Simulation summary

With r2SCAN meta-GGA, we obtain for a sheet of TiSnSSe3 (Pm) (2 layers) a vacuum work function of 6.03 eV. With HSE06 hybrid DFT, we obtain for a (110) slab of Y2ScCu3 (P4/mmm, #123) (9.5-Å-thick slab) a vacuum work function of 3.28 eV.